First-principles data

CsRbTl2Br8 (I-4) by r2SCAN+rVV10 → elastic constant (C11) 17.9 GPa, elastic constant (C12) 11.8 GPa, elastic constant (C13) 10.1 GPa, elastic constant (C33) 15.8 GPa, elastic constant (C44) 4.9 GPa, elastic constant (C66) 5.7 GPa